[DFT (r2SCAN)] BiNb2O6 (space group Pnma): elastic shear modulus = 66 GPa, elastic modulus = 162 GPa